Relaxed structures from a DFT study of the gas-phase insertion MoCp2Cl2 + SiCl2 → Mo(SiCl3)Cp2Cl

They can include metastable forms and fragments. Learned potentials proposed many of the starting structures.

A free molecule (10 C, 4 Cl, 10 H, 1 Mo and 1 Si atoms, singlet), relaxed in ωB97X-D3(BJ):
26
pbc="F F F"
Mo 0.072 -0.318 -0.014
C 1.177 -0.589 1.987
H 0.771 -1.265 2.736
C 0.865 0.793 1.892
H 0.267 1.367 2.595
C 1.506 1.305 0.736
H 1.456 2.336 0.392
C 2.251 0.237 0.148
H 2.905 0.325 -0.716
C 2.038 -0.955 0.909
H 2.476 -1.935 0.738
C -0.293 1.028 -1.829
H -0.112 2.101 -1.809
C -1.535 0.398 -1.563
H -2.469 0.906 -1.337
C -1.352 -1.004 -1.693
H -2.113 -1.75 -1.48
C -0.001 -1.271 -2.066
H 0.428 -2.247 -2.277
C 0.644 0.003 -2.167
H 1.669 0.167 -2.49
Cl -0.917 -2.366 0.894
Cl -3.764 -0.26 0.677
Si -1.907 0.436 1.267
Cl -1.945 0.043 3.298
Cl -2.117 2.513 1.172

The reactants' complex (10 C, 4 Cl, 10 H, 1 Mo and 1 Si atoms, singlet), relaxed in ωB97X-D3(BJ):
26
pbc="F F F"
Mo 0.443 0.193 -0.265
C -1.528 -0.82 -0.688
H -1.987 -1.515 0.011
C -1.695 0.595 -0.749
H -2.34 1.176 -0.094
C -0.918 1.113 -1.844
H -0.836 2.152 -2.158
C -0.34 -0.001 -2.498
H 0.346 0.046 -3.34
C -0.683 -1.17 -1.787
H -0.328 -2.175 -2.005
C -0.276 0.911 1.857
H -1.216 0.567 2.286
C 0.969 0.291 2.031
H 1.138 -0.622 2.596
C 1.925 0.982 1.232
H 2.97 0.706 1.109
C 1.275 2.099 0.606
H 1.744 2.835 -0.043
C -0.085 2.039 0.99
H -0.854 2.745 0.684
Cl 1.466 -2.036 0.158
Cl 2.438 0.348 -1.647
Cl -0.963 -2.464 2.46
Si 0.348 -3.757 1.336
Cl -1.013 -4.239 -0.24
